DFT results

* bare Co(0001), reaction Mo(CO)6 → Mo(CO)5* + CO* (dissociative adsorption), 0.84 nm² cell: RPBE//r²SCAN+rVV10 (remark: not checked against measurements; the product has a lower form) reaction energy relative to the separated reactants -0.32 eV
* Si(110), with one H on each top Si atom, etch step H2O2(g) → H2O (near the surface, with no covalent bond to it) + O (on the site's own Si and its neighbour H), with the surface's Si-H (the named bond) parted (the first reaction of H2O2 near the Si-H end group's bond of (*Si)(*SiH)2SiH), 1.25 nm² cell: transition-state theory on HSE06-D3(BJ)//r²SCAN+rVV10 (remark: r2SCAN+rVV10 missed its lab check on barriers; another bond may react more easily) log10 reaction rate (s⁻¹ per free site, from gas, 1 Torr, 25 °C) -13.4, log10 reaction rate (s⁻¹ per free site, from gas, 1 Torr, 250 °C) -6.3, log10 reaction rate (s⁻¹ per free site, from gas, 1 Torr, 600 °C) -2.2, log base 10 of the per-second reaction rate constant of the adsorbed species at 25 °C -6.9, log base 10 of the per-second reaction rate constant of the adsorbed species at 250 °C 1.1